Computed values

Q: What does harmonic transition-state theory on RPBE//rev-vdW-DF2 give for the reaction Ru(CH2CHCHCH2)(PhEt)* → Ru(cyclo[C(CH2CH2)CHCHCHCHCH])(CH2CHCHCH2)* + H* on Ru(10-15) (PhEt: ethylbenzene) (remark: DFT didn't follow the whole path; further bonds break past the saddle)?
A: The log10(kf/s⁻¹) at 200 °C is 1.4, the log10(kf/s⁻¹) at 300 °C is 3.2, the log10(kf/s⁻¹) at 400 °C is 4.4 and the log10 of the probability of reaction per surface impingement from the gas at 300 °C is 0.0.

Q: What does harmonic transition-state theory on RPBE//rev-vdW-DF2 give for decomposition of adsorbed Mo(C6H6)(CO)3 to adsorbed Mo(C6H6)(CO)2 and adsorbed CO on the Mo(110) surface (remark: it probably has a faster way to split)?
A: The log10(kf/s⁻¹) at 200 °C is 7.7, the log10(kf/s⁻¹) at 300 °C is 8.7, the log10(kf/s⁻¹) at 400 °C is 9.3, the log10 of the reverse rate constant in s⁻¹ at 300 °C, per site at unit coverages is 3.8 and the log10 of the probability of reaction per surface impingement from the gas at 300 °C is 0.0.